First-principles data

With SG4, we obtain for O substituting for N (next to 2 W and 3 Zr) in ZrWN2 (P-6m2) (1 in 16) a DOS within ~0.4 eV of E_F of 0.398 states/eV per atom.
With rVV10, we obtain for a sheet of Ga2Se3 (C2/m) (1 layer) a hole eff. mass (directional harmonic avg.) of 0.378 m_0.